DFT results

polar orthorhombic (Pca21) HfO2 with Mg on 6.25% of the cation sites and W on 6.25% of the cation sites (stress-free, one quasi-random Hf28Mg2W2O64 cell) was studied in r2SCAN+rVV10 (remark: not checked against measurements), where its a-axis lattice parameter equals 5.223 Å, its b equals 4.996 Å and its c equals 5.032 Å.
Within r2SCAN+rVV10, layered hexagonal (held flat) GaN with Zn on 8.33% of the cation sites and Ti on 8.33% of the cation sites (clamped to the wurtzite phase's (0001) plane at 0% biaxial strain, one quasi-random Ga40Zn4Ti4N48 cell) (remark: not checked against measurements) is found to have an a-axis lattice parameter of 3.196 Å and a c of 4.954 Å.
zinc blende ZnO with Se on 4.17% of the anion sites (stress-free, Zn48O46Se2 cell) was studied in DFT-PBEsol (remark: not checked against measurements), where its a-axis lattice parameter equals 4.589 Å.
Within DFT-PBEsol, (B, H) co-doped anatase TiO2 (1 B_Ti + 1 H_i in 16 f.u.) (energetically preferred among sampled configurations, mechanically free, P1 structure, axes a ≤ b of the anatase parent cell) (remark: not checked against measurements) is found to have a cell length a of 3.763 Å, a lattice constant b of 3.775 Å, a lattice constant c of 9.548 Å, a cell volume per formula unit of 33.90 Å³ and a maximum deviation of the cell angles from 90° of 0.9 °.
Within DFT-PBEsol, HfSi2 (space group #63) (C49 structure, axes c < a < b) is found to have an a-axis length of 3.654 Å, a lattice constant b of 14.371 Å and a lattice constant c of 3.639 Å.
Within DFT-PBEsol, planar-constrained hexagonal h-AlN with 12.5% of the cations replaced by Be and 12.5% by Ge (no applied stress, one SQS realization with cell contents Al36Be6Ge6N48) (remark: not checked against measurements) is found to have an a-axis lattice parameter of 3.248 Å and a c of 4.245 Å.
In experiments on O3Y2 (Ia-3), a = 10.6 Å (bixbyite, phase in directionally solidified NiO-O3Y2 eutectic, X-ray diffraction). O3Y2 (space group #206) (bixbyite-type (C-type) structure) was studied in RPBE, where its a-axis length equals 10.743 Å.
a cell of 16 CaO formula units in the NaCl structure with 8 Ba substituting for Ca (single SQS, zero stress, space group P1, pseudocubic axes with a ≤ b ≤ c) was studied in DFT (LDA) (remark: not checked against measurements), where its cell length a equals 5.082 Å, its lattice constant b equals 5.082 Å, its lattice constant c equals 5.152 Å, its cell volume per formula unit equals 33.25 Å³ and its maximum deviation of the cell angles from 90° equals 1.0 °.
perovskite-type BaTiO3 in which calcium replaces 4 of the barium atoms and zirconium replaces 4 of the titanium atoms in 8 formula units (single SQS, zero stress, space group P1, pseudocubic axes with a ≤ b ≤ c) was studied in DFT (LDA) (remark: not checked against measurements), where its cell length a equals 3.934 Å, its lattice constant b equals 3.969 Å, its lattice constant c equals 4.029 Å and its cell volume per formula unit equals 62.91 Å³.
Within DFT-r2SCAN, layered hexagonal (held flat) AlN with Mg on 25% of the cation sites and Hf on 25% of the cation sites, with the dopants confined to every second basal plane (relaxed lattice, Al24Mg12Hf12N48 simulation cell) (remark: not checked against measurements) is found to have an a-axis lattice parameter of 3.494 Å and a c of 4.359 Å.
a (001) superlattice of anatase TiO2 and SiO2 (2 and 1 cation planes in turn, stress-free, space group C2/c, the ideal anatase cell's axes a ≤ b) was studied in r2SCAN+rVV10 (remark: not checked against measurements), where its cell length a equals 3.599 Å, its lattice constant b equals 3.599 Å, its lattice constant c equals 9.540 Å, its cell volume per formula unit equals 30.84 Å³ and its maximum deviation of the cell angles from 90° equals 2.5 °.
layered hexagonal (held flat) AlN with Ca on 16.7% of the cation sites and Zr on 16.7% of the cation sites (clamped to the wurtzite phase's (0001) plane at +3% biaxial strain, one quasi-random Al32Ca8Zr8N48 cell) was studied in DFT-PBEsol (remark: not checked against measurements), where its a-axis lattice parameter equals 3.409 Å and its c equals 4.493 Å.
B1-phase GaN with Sr occupying 4.17% and Zr occupying 4.17% of cation sites (no applied stress, one SQS realization with cell contents Ga44Sr2Zr2N48) was studied in DFT-PBEsol (remark: not checked against measurements), where its a-axis lattice parameter equals 4.293 Å.
2 Ti_Mg + 4 Li_Mg in 16-formula-unit rock-salt MgO (lowest-energy configuration found, zero stress, space group C2/m, pseudocubic axes with a ≤ b ≤ c) was studied in r2SCAN+rVV10 (remark: not checked against measurements), where its cell length a equals 4.162 Å, its lattice constant b equals 4.162 Å, its lattice constant c equals 4.176 Å, its cell volume per formula unit equals 18.08 Å³ and its maximum deviation of the cell angles from 90° equals 0.1 °.
zinc blende Zn0.67Mg0.33O with Al on 4.17% of the cation sites and compensating vacancies on 2.08% of the cation sites (stress-free, one quasi-random Zn29Mg16Al2O48 cell) was studied in DFT-r2SCAN (remark: not checked against measurements), where its a-axis lattice parameter equals 4.546 Å.
When Al3Ir (P63/mmc) is measured, c = 7.756 Å (Na3As type). Al3Ir (space group #194) (structure type: Na3As) was studied in DFT-r2SCAN, where its a-axis length equals 4.267 Å and its lattice constant c equals 7.737 Å.
Within DFT (LDA), B1-phase Al0.67Sc0.33N with Zn occupying 8.33% and Ti occupying 8.33% of cation sites (no applied stress, one SQS realization with cell contents Al24Sc16Ti4Zn4N48) (remark: not checked against measurements) is found to have an a-axis lattice parameter of 4.209 Å.
Within DFT-r2SCAN, YCoGe2 (space group Cmcm) is found to have an a-axis length of 4.1337 Å, a lattice constant b of 16.4335 Å and a lattice constant c of 4.1242 Å.
h-BN-like BeO with 16.7% Zn substitution on the cation sublattice, layers constrained to be planar (no applied stress, one SQS realization with cell contents Be40Zn8O48) was studied in DFT-PBEsol (remark: not checked against measurements), where its a-axis lattice parameter equals 2.799 Å and its c equals 5.040 Å.
Within DFT (LDA), zb-ZnO:Mn with Mn on 33.3% of cation sites (no applied stress, one SQS realization with cell contents Zn32Mn16O48) (remark: not checked against measurements; an electronic state is unsure) is found to have an a-axis lattice parameter of 4.539 Å.
zinc-blende-type ZnO alloyed with Li and B at cation fractions of 4.17% and 4.17%, respectively (no applied stress, one SQS realization with cell contents Zn44Li2B2O48) was studied in DFT (LDA) (remark: not checked against measurements), where its a-axis lattice parameter equals 4.438 Å.
Within DFT (LDA), planar-constrained hexagonal h-GaN with 16.7% of the cations replaced by Zn and 16.7% by Zr (on a wurtzite-phase (0001) template at 0% epitaxial strain, single quasirandom Ga32Zn8Zr8N48 supercell) (remark: not checked against measurements) is found to have an a-axis lattice parameter of 3.238 Å and a c of 4.959 Å.
Within DFT-r2SCAN, zincblende ZnO with 2.08% Ge and 2.08% charge-compensating vacancies on the cation sublattice (no applied stress, one SQS realization with cell contents Zn46GeO48) (remark: not checked against measurements) is found to have an a-axis lattice parameter of 4.554 Å.
h-BN-like ZnS with 33.3% Mg substitution on the cation sublattice, layers constrained to be planar (no applied stress, one SQS realization with cell contents Zn32Mg16S48) was studied in r2SCAN+rVV10 (remark: not checked against measurements), where its a-axis lattice parameter equals 4.057 Å and its c equals 5.577 Å.